DFT results

r2SCAN+rVV10 gives a surface O atom (bonded to Hf, and to Si of the adsorbate; accepting an H bond from O; level with the adsorbate-free surface's top heavy atom) beside the adsorbed product of the step O-H* + SiMe3Cl → O-SiMe3* + HCl on surface-hydroxylated m-HfO₂(1̄11) (2.3 OH_t and 2.3 OH_br per nm²) (surface coverage 0.76 nm⁻²) (remark: the product may have lower forms) a r(O-Hf) of 2.00 angstrom, a length of the O-Si bond to the adsorbed species of 1.63 angstrom and a H···A hydrogen-bond length (accepted from O) of 1.96 angstrom.